Computed values

1. amorphous InGaZnO4, O atom (bonded to 2 In, 1 Ga and 1 Zn; 2.87 Å from the defect) at an O vacancy holding one H (charge +1; as H on metal; the missing O was bonded to 3 In and 1 Ga; nearest metals In at 2.2 Å, Ga at 2.3 Å, In at 2.3 Å, In at 2.7 Å and Ga at 3.6 Å): r²SCAN (remark: such values missed their lab check; a learned potential made the glass) C_Q (e²qQ/h) of ¹⁷O 4.25 MHz, asymmetry parameter η of the electric field gradient tensor 0.42
2. amorphous In-Ga-Zn oxide (In:Ga:Zn = 1:3:6), O atom (bonded to 1 Ga and 3 Zn; 3.75 Å from the defect) at interstitial H (charge -1; as H on metal; nearest metals Zn at 1.6 Å, Zn at 1.7 Å, Ga at 2.3 Å, Zn at 2.9 Å and Zn at 3.0 Å): HSE06 on r2SCAN geometries (remark: such values missed their lab check; a learned potential made the glass; usually not the lowest form at this charge) C_Q (e²qQ/h) of ¹⁷O 3.58 MHz
3. a-InGaZnO (In:Ga:Zn = 4:1:1), O atom (neighbours Ga at 1.88 Å (which has 4 O), Zn at 1.94 Å (4 O), In at 2.22 Å (5 O), In at 2.52 Å (6 O); 2.63 Å from the defect) at an O vacancy holding one H (charge +1; as H on metal; the missing O was bonded to 2 In, 1 Ga and 1 Zn; nearest metals Ga at 2.0 Å, Zn at 2.2 Å, In at 2.4 Å, In at 2.6 Å and In at 2.8 Å): HSE06 on r2SCAN geometries (remark: such values missed their lab check; a learned potential made the glass; the sign means little, as η is near 1) C_Q (e²qQ/h) of ¹⁷O 3.47 MHz, asymmetry parameter η of the electric field gradient tensor 0.83
4. a-InGaZnO (In:Ga:Zn = 2:1:1), O atom (bonded to 2 In and 2 Zn; 3.31 Å from the defect) at interstitial H (charge +1; as a hydroxyl; nearest metals Zn at 2.6 Å, In at 2.6 Å, In at 2.6 Å, Zn at 3.0 Å and Ga at 3.0 Å): r²SCAN (remark: such values missed their lab check; a learned potential made the glass) C_Q (e²qQ/h) of ¹⁷O 2.56 MHz, asymmetry parameter η of the electric field gradient tensor 0.28